DFT results

crystal, symmetry, system, functional, mean outward displacement of first-shell atoms from the defect site [Å], largest displacement of a host atom [Å]
tetragonal CsAuCl3 perovskite, -, "neutral vacant Cl site (site 1 of 2), 30-atom cell", DFT-PBEsol, 0.004, 0.526
orthorhombic ScInN2, "Amm2, no. 38", "neutral antisite Sc on the In sublattice (site 2 of 3), 24-atom cell", DFT-PBE, -0.050, 0.075
Cs2Se, Pnma, "neutral Cs vacancy (3-fold site), 24-atom cell", DFT-r2SCAN, 0.263, 0.374
Li2O, Fm-3m, "neutral O vacancy, 48-atom cell", DFT-PBE, 0.076, 0.076
hexagonal magnesium tin nitride, "P-6m2, no. 187", "neutral vacant Sn site, 32-atom cell", DFT-PBE, 0.108, 0.154
orthorhombic Sn3GeO8, "Cmmm, no. 65", "neutral vacant Sn site (site 2 of 2), 24-atom cell", DFT-PBEsol, 0.099, 0.158
triclinic niobium oxide diiodide, "P1, no. 1", "neutral vacant O site, 32-atom cell", PBE+D3(BJ), 0.198, 0.277
cubic lead(II) chloride, "Fm-3m, no. 225", "neutral vacant Pb site, 24-atom cell", DFT-r2SCAN, 0.153, 0.153
4H-germanium carbide, "P63mc, no. 186", "neutral vacant C site (site 2 of 2), under -2% of biaxial strain in the (0001) plane, 32-atom cell", DFT-PBEsol, -0.037, 0.068
GaAl2PAs2, P3m1, "neutral As vacancy (next to 3 Al and 1 Ga), 24-atom cell", DFT-PBEsol, -0.213, 0.618
zinc-blende gallium(III) arsenide, -, "neutral vacant Ga site, 54-atom cell", DFT-PBE, -0.202, 0.202
tetragonal Zn4ZrP2As2, "P4/mmm, no. 123", "neutral antisite P on the Zn sublattice, 36-atom cell", DFT-PBEsol, 0.022, 1.860